First-principles data

crystal	symmetry	method	average volume per atom [Å³ per atom]
Mg<sub>2</sub>AgCl<sub>5</sub>	Cmcm	PET-MAD-S 1.6 (machine-learned potential)	23
RuAuF<sub>6</sub>	R-3	MACE-MPA-0 (machine-learned potential)	16